Simulation summary

Si-site Ti neighboring interstitial H in β-Si3N4 (Cs geometry, charge q = -1) was studied in HSE06 at r2SCAN's lattice, where its bond length H-Ti (at the defect) equals 1.726 Å.
an isolated pair of neutral Mg and Rh atoms (lowest electronic state found, head-on collision, by centre-of-mass energy) was studied in scalar-relativistic r2SCAN (remark: not checked against measurements), where its distance of closest approach (at 1 eV) equals 1.801 Å, its distance of closest approach (at 3 eV) equals 1.684 Å, its distance of closest approach (at 10 eV) equals 1.474 Å, its distance of closest approach (at 30 eV) equals 1.236 Å, its distance of closest approach (at 100 eV) equals 0.976 Å and its distance of closest approach (at 300 eV) equals 0.735 Å.
The reaction HfCp(NMe2)3 → C11H22HfN3* + H* (by C-H scission; HfCp(NMe2)3 = (cyclopentadienyl)tris(dimethylamido)hafnium) at a full inhibitor layer of 1,3-dimethylimidazol-2-ylidene (bound by IMe → C5H7N2* + ½ H2; 3.8 per nm²), less one molecule per cell, on bare Ru(0001) (1.57 nm² cell, gas at 10 Pa) was studied in transition-state theory on optB88-vdW//r2SCAN+rVV10 (remark: not checked against measurements; a product has no bond to the surface, and might desorb; assumes that the H is carried off; with estimated vibrations), where its log10 of the net rate per site in s⁻¹, ignoring competing reactions (150 °C) equals -9.2, its log10 of the net rate per site in s⁻¹, ignoring competing reactions (250 °C) equals -8.7 and its log10 of the net rate per site in s⁻¹, ignoring competing reactions (350 °C) equals -8.4.
the Σ3 [1-10] (55-7)/(-1-13) ATGB in rocksalt TiN was studied in r2SCAN, where its radius of the largest interstitial hole, to the nearest nucleus equals 1.91 Å.
Within PBEsol + non-self-consistent spin-orbit coupling on rescaled r2SCAN geometries, IrSi (space group #62) (remark: not checked against measurements) is found to have a bulk ballistic conductance per area at 300 K (along [10-1]) of 0.262 ×10¹⁵ S/m².
The reaction O-H* + BCl3 → O-BCl2* + HCl on amorphous Si2N2O functionalized with NH2 at 1.7/nm², OH at 3.4/nm² and NH at 3.4/nm² (1.18 nm² of surface per supercell) was studied in HSE06-D3(BJ)//r2SCAN+rVV10 (remark: not checked against measurements; its edge-sharing tetrahedra may be unusually reactive; one patch of a glass that a learned potential made; the slab has a lower form), where its reaction energy (from the separated reactants to the separated products) equals -0.88 eV.
The 12 O atoms (those within 4 Å of the defect) at interstitial H (charge -1; as H on metal; nearest metals Ga at 1.6 Å, Ga at 2.5 Å, Ga at 2.6 Å, Ga at 2.8 Å and Ga at 3.7 Å) in amorphous Ga2O3 was studied in r2SCAN (remark: not checked against measurements; a learned potential made the glass; usually not the lowest form at this charge; includes a lasting rearrangement of the glass; without the cell's charged background, about 0.2 eV higher per unit of positive charge), where its mean initial-state O 1s binding-energy shift (relative to the same atoms without the defect) equals -0.27 eV.
Si-site B neighboring Si-site B in 4H-SiC (space group #186) (4H polytype, charge -1, spin 1/2, on the hexagonal site of Si and the hexagonal site of Si, about C1 symmetry, nucleus: B with 3 C at 1.65 to 1.66 Å, part of the defect, 2.5 Å from the atom with the most spin) was studied in r2SCAN on HSE06 geometries, where its quadrupole coupling eQVzz/h of ¹¹B equals 3.74 MHz and its net spin on the atom (in its Voronoi cell) equals 0.039 electrons.
The reaction Zr* + 4 F* + Hhfac(g) → ZrF3(hfac)(g) + HF(g) at the added Zr atom (originally bonded to 6 F) on β-ZrF4(100) bearing one additional ZrF4 unit (periodic surface cell, 1.54 nm² in area) was studied in ωB97M-V//r2SCAN+rVV10 (remark: r2SCAN+rVV10 missed its lab check on which materials etch), where its overall reaction energy per atom removed equals 1.92 eV.
Within transition-state theory on ωB97M-V//PBE0-D3(BJ), the gas-phase reaction AlMe2(iBu) → AlHMe2 + Me2C=CH2 (remark: not checked against measurements) is found to have a log10 of the high-pressure rate constant in s⁻¹ (200 °C) of 0.1, a log10 of the high-pressure rate constant in s⁻¹ (300 °C) of 2.3 and a log10 of the high-pressure rate constant in s⁻¹ (400 °C) of 3.9.
the gas-phase dissociative ionization e⁻ + Cu(NHMe) → Cu⁺ + NHMe + 2 e⁻ was studied in PBE0-D3(BJ)//ωB97X-D3(BJ) (remark: not checked against measurements), where its thermochemical threshold energy at 0 K equals 9.97 eV.
Within ωB97X-D3(BJ), the insertion MoOF4(g) + SiF2(g) → MoO(SiF3)F3(g) is found to have a Hirshfeld charge on the Mo in the product of 0.95 e and a Hirshfeld charge on the Si in the product of 0.45 e.